Simulation summary

When BaB2SiSe6 (space group P1) is calculated with r²SCAN (remark: doubtful), the directionally averaged hole effective mass (harmonic mean) is 1.383 m₀.
We ran PET-OMat-S+D3(BJ) (machine-learned potential) on In4P3Sb (space group Amm2) (remark: without LO-TO splitting) and found that its top zone-centre optical mode is 302 1/cm.
When MgInAlO4 (space group R3m) (+3% uniaxial deformation along [0001]) is calculated with GGA-PBEsol, the lowest zone-center optical phonon frequency (negative if imaginary) is 114.3 1/cm, the direction-averaged lattice contribution to the thermal conductivity at 300 K is 23.89 W/mK, the lattice thermal conductivity κ⊥ (normal to c) at 300 K is 27.99 W/mK, the κL,c(300 K) is 15.71 W/mK and the isotropic average of the lattice thermal conductivity tensor at 300 K in the absence of isotopic disorder is 24.07 W/mK.
We ran r²SCAN on K2HgSiSSe3 (space group Cm) and found that its lowest zone-center optical phonon frequency (negative if imaginary) is 35.63 1/cm.